amorphous SiO2 with 4.1 OH per nm², band of the bend of OH bonded to Si (mixed with the motion of the slab's own bonds; the lower in wavenumber of 2 such; one mode per cell) at the reacting site before the step O-H* + SiMe3Cl → O-SiMe2Cl* + CH4, 1.5 nm² cell / PBEsol (remark: not checked against measurements; one small patch, and a learned potential made the glass; less sure, as it couples to atoms that were held; rough, from few k-points) / infrared intensity (per cell, summed over both in-plane directions): 380 km/mol